Calculated properties

CCSD(T)//ωB97X-D3(BJ) predicts that the gas-phase dissociative electron attachment e⁻ + Zr(MeCp)(OMe) → Zr(MeCp)⁻ + OCH3 (remark: not checked against measurements) has a thermochemical threshold energy at 0 K of 4.50 eV.